Simulation summary

crystal & symmetry & case & theory & remark & result & expt. \\
\hline
NaLi2AgI4 & I-42m & -4.5% strain along [110], no Poisson relaxation & TPSSh & - & calculated bandgap energy 4.09 eV & - \\
TiPd2Zn & I4/mmm & - & RPA@r2SCAN & - & ΔH_f -0.66 eV/atom & - \\
K2Mg2PSb & P4mm & - & TASK & - & effective mass of electrons 0.46 m_e & - \\
In3S2 & R-3m & - & PET-OMat-S (machine-learned potential) & - & cell volume per atom 25.6 Å³ per atom & - \\
L10 PtMn & - & +1.6% strain along [001], no Poisson relaxation & r2SCAN+rVV10 & doubtful: the run may have ended in a false, metastable or unconverged electronic or spin state & DOS within ~0.4 eV of E_F 0.349 states/eV per atom; highest spin moment of any atom 4.027 μB & unstrained PtMn (P4/mmm): ordered moment = 4.3 μB (for Mn, atomically ordered) \\
La2Zr2BiPb & Imma & - & r2SCAN meta-GGA & - & average nearest-neighbor distance around Pb (CN = 9) 3.257 Å & - \\
GeSnS2Te2 & P3m1 & at the lattice parameters of TiSnS2Te2 & r2SCAN+D3(BJ) & without LO-TO splitting & top zone-centre optical mode 338 cm^-1 & - \\
LaScS3 & Cmcm & at the lattice parameters of LaYS3 & DFT (PBEsol) & doubtful & average high-frequency dielectric constant 8.271; long-wavelength refractive index n_∞ averaged over polarisation directions 2.876 & - \\
Sc2LiGa3 & P3m1 & - & r2SCAN meta-GGA & - & ΔH_f -0.55 eV/atom & - \\
Ti7Mo & P4/mmm & - & DFT (PBEsol) & - & lowest zone-centre optic mode frequency (negative when imaginary) -91.70 cm^-1 & - \\
Nd6IrO12 & R-3 & - & DFT (PBEsol) & doubtful & net magnetization 0.79 μB/atom & - \\
hexagonal magnesium boronitride & - & -0.8% (10-10) biaxial strain & HSEsol & - & calculated bandgap energy 2.36 eV & - \\